Computed values

Calculations on Ti-site Sc (Sc_Ti) in a sheet of TiSe2 (Sc doping level: 14.3%) with DFT-r2SCAN yield an out-of-plane distance between the outermost atoms of 3.116 Å, an average distance from the dopant site to its 6 nearest neighbors of 2.671 Å and an areal strain based on area per atom of 1.202 %. With DFT-PBEsol, we obtain for Ti substituting for Lu in zircon-type LuPO4 [I41/amd] (1 in 6) an energy of substitution of 3.52 eV.